a free-standing (001) film of 6 cation layers cut from anatase (I41/amd) TiO2 (2×2 cell, with 3 HF taken up on each face per 57 Å² cell) was studied in r²SCAN+rVV10 (remark: not checked against measurements), where its surface stress fxx (x along the 7.55 Å cell edge, tensile > 0) equals 0.11 N/m, its diagonal component of the surface stress tensor perpendicular to the 7.55 Å lattice vector (tension taken as positive) equals 1.51 N/m and its absolute value of the shear surface stress τxy with x parallel to the 7.55 Å lattice vector equals 0.00 N/m.
The recoil ejection of Si(NH2) from the surface of Si3N4(10-10) (β phase, NH2 coverage: 4.5 nm⁻², NH coverage: 4.5 nm⁻²) (kick along the outward normal to the group Si(NH2) as a whole, which has 3 Si-N bonds to the surface and whose Si lies 2.23 Å below the highest atom, 1.32 nm² cell at 0 K) was studied in r²SCAN+rVV10 on r²SCAN geometries (remark: not checked against measurements), where its energy to remove a neutral Si(NH2) fragment to infinity without any relaxation equals 12.90 eV.
Within B2GP-PLYP-D3(BJ)//ωB97X-D3(BJ), gaseous GaCpMe2 (name: (cyclopentadienyl)dimethylgallium) (remark: not checked against measurements) is found to have a first vertical ionization energy of 8.32 eV, an adiabatic ionization energy of 7.75 eV, an adiabatic electron affinity including structural rearrangement of the anion of 0.11 eV and a VDE (rearranged anion) of 1.14 eV.
Within rev-vdW-DF2, the reaction SiFCH3* → CH3* + SiF* on Si-terminated tetragonal WSi2(112) (remark: this method missed its lab check) is found to have an energy barrier for the surface reaction from the adsorbed initial state of 1.21 eV.
gaseous MoOCl(NMe2) (name: chloro(dimethylamido)oxomolybdenum) was studied in ωB97X-D3(BJ) (remark: a ground state's spin is unsure), where its Mo–O separation equals 1.659 Å, its Mo–Cl separation equals 2.302 Å, its Mo–N separation equals 1.925 Å, its θ_Cl-Mo-N equals 114 degrees, its θ_Cl-Mo-O equals 120 degrees and its θ_N-Mo-O equals 123 degrees.
Within r²SCAN+rVV10//rev-vdW-DF2, cyclo[CCHCHCHCH] adsorbed on Si-terminated C54-TiSi2(111) (remark: the same calculation in rev-vdW-DF2 missed its lab check; the surface itself rearranges) is found to have a formation energy ΔEf with respect to gaseous CH4 and H2 of 6.45 eV.
Within rev-vdW-DF2, HCHO adsorbed on Si-terminated TaSi2(10-12) (remark: the surface itself rearranges) is found to have a change in zero-point vibrational energy (ZPVE) upon adsorption of 0.11 eV, a total net Bader charge summed over the adsorbate atoms of -1.22 e, a work function shift on adsorption at 1 adsorbate per 1.53 nm² of -0.26 eV and a maximum harmonic vibrational wavenumber of the adsorbate of 2982 1/cm.
Within r2SCAN meta-GGA, Ta at the Hf position (Ta_{Hf}) in polar orthorhombic HfO2 (Pca2_1) (net spin 1 μB at charge 0 and 2 μB at charge -1) (remark: this method missed its lab check) is found to have a (0/1−) level relative to the valence band maximum of 4.31 eV and a (0/1−) level's depth below the conduction band minimum of 0.63 eV.
La_Hf in the TaC(001)/m-HfO2(001)/TaC(001) stack (2.6 Å from the electrode's outer plane at interface 1, at a site bonded to 1 C + 5 O, 7.5×10¹³ per cm²) was studied in GGA-PBEsol (remark: one site in one model; includes another atom's leaving its site; another form of the defect shifts it differently; only its sign was checked against measurements), where its change in the barrier to electrons at the gate electrode (positive when the effective work function goes up) equals 0.33 eV.
Within r2SCAN meta-GGA, an O atom (bonded to 1 In, 1 Ga and 1 Zn; 3.04 Å from the defect) at interstitial H (charge +1; as a hydroxyl; nearest metals In at 2.5 Å, In at 2.6 Å, In at 2.7 Å, In at 2.7 Å and In at 3.0 Å) in amorphous oxide with a metal composition of In:Ga:Zn = 5:1:3 (remark: such values missed their lab check; a learned potential made the glass; the sign means little, as η is near 1) is found to have a C_Q(¹⁷O) of 3.43 MHz and a quadrupolar asymmetry parameter ηQ of 0.92.
Within r²SCAN+rVV10, a substrate-free ZrO2 film 5 cation layers thick, cut parallel to the (101) plane of the tetragonal P42/nmc crystal (indexed on a 3.6 × 3.6 × 5.2 Å cell, with 1 × (O added as a peroxide) on each face per 45 Å² cell) (remark: not checked against measurements) is found to have a surface stress fxx (x along the 7.19 Å cell edge, tensile > 0) of 2.60 N/m, a diagonal component of the surface stress tensor perpendicular to the 7.19 Å lattice vector (tension taken as positive) of 3.53 N/m and an absolute value of the shear surface stress τxy with x parallel to the 7.19 Å lattice vector of 0.41 N/m.
the reaction SiH3SiHSiH3* → SiH3SiH* + SiH3* on Co/Si-terminated CoSi2(110) was studied in RPBE//rev-vdW-DF2 (remark: an adsorbate has partly split; the barrier may be far too high, as the path may not begin at the reactant's lowest pose; no saddle, as the path falls straight to the products), where its energy of the highest point on the proposed path relative to the adsorbed reactant equals 0.51 eV.
Within r²SCAN+rVV10//rev-vdW-DF2, the reaction CH3CCHC(CH)O* + O* → CH3CCHC(C)O* + OH* on Mo(321) (remark: the same calculation in rev-vdW-DF2 missed its lab check) is found to have an Ea relative to separately adsorbed reactants of 1.21 eV.
an antipolar o-Hf0.5Zr0.5O2 (001) film (Pbca, freestanding, 2 cation layers thick) (indexed on a 10.0 × 5.2 × 5.1 Å cell, Hf and Zr in alternate planes, bare) was studied in r²SCAN+rVV10 (remark: not checked against measurements; the film left that phase as it relaxed, and what it became depends on the search), where its mean bond distance from O to its 2 nearest-neighbor cations at the surface where the vacuum level is higher equals 1.96 Å, its mean Bader charge on O atoms coordinated to 2 cations on the higher-vacuum-level face equals -1.22 e, its mean bond distance from O to its 3 nearest-neighbor cations at the surface where the vacuum level is higher equals 2.12 Å, its mean Bader charge on O atoms coordinated to 3 cations on the higher-vacuum-level face equals -1.34 e, its mean bond distance from O to its 4 nearest-neighbor cations at the surface where the vacuum level is higher equals 2.25 Å and its mean Bader charge on O atoms coordinated to 4 cations on the higher-vacuum-level face equals -1.37 e.
Within r²SCAN with semicore states, an O atom (bonded to 1 In and 2 Zn at 1.87 to 2.10 Å) in a-InZnO (In:Zn = 1:1) (defect-free, quenched sample 4) (remark: such values missed their lab check; a learned potential made the glass) is found to have a C_Q(¹⁷O) of 4.18 MHz.
zinc blende Al0.67Sc0.33N with B on 2.08% of the cation sites (stress-free, one quasi-random Al31Sc16BN48 cell) was studied in HSE06 on r²SCAN+rVV10 geometries (remark: not checked against measurements), where its valence-band maximum relative to that of the wurtzite phase, aligned at the anions equals -0.27 eV and its CBM relative to wurtzite CBM (aligned at the anions) equals -0.48 eV.